Computed values

* monoclinic HfO2 in P21/c, Ba on Hf's site next to a vacancy of O, on the O site with 3 Hf neighbours at a mean 2.08 Å, net spin 0 μB at charge -2 and 1 μB at charge -3: HSE06 (remark: the host also self-traps holes; such values missed their lab check) PL FWHM (0 K, hole capture, initial charge -3) 0.48 eV
* freestanding ZrO₂ membrane with (100) faces and 6 cation layers, derived from the polar oIII polymorph (Pca2_1), c-polar, 1×2 surface cell (51 Å²), clean faces, 1 Zn_Zr + 1 V_O, in the middle of the film: one-shot HSE06 on r2SCAN+rVV10 orbitals and geometries (remark: not checked against measurements; the doped film is only metastable; the k-mesh can miss a band edge) IP (surface with the higher vacuum level) 8.35 eV, E_vac − E_VBM at the surface with the lower E_vac 8.17 eV, EA (higher-vacuum-level surface) 3.29 eV, EA (lower-vacuum-level face) 3.11 eV, calculated bandgap energy (counting any surface states) 5.06 eV
* zinc oxide (ZnO), Na_Zn-Li_Zn pair, charge -1, spin 1/2, about C1 symmetry, nucleus: O with 2 Zn at 1.99 to 2.01 Å, 1 Li at 2.04 Å and 1 Na at 2.28 Å, with the most spin: r2SCAN on HSE06 geometries C_Q(¹⁷O) -7.28 MHz, spin density integrated over the atom's Voronoi cell 0.531 electrons
* single La interstitial in bond-switching amorphous SiO₂ of ordinary density, q = +2 e, Fermi level in mid-gap, arithmetic mean over the global-minimum sites of the cells: r2SCAN+rVV10 on r2SCAN geometries (remark: not checked against measurements; the glass is a bond-switching model) dissolution energy relative to bulk La -1.05 eV, formation energy with μ_La set to the energy of an isolated La atom -5.27 eV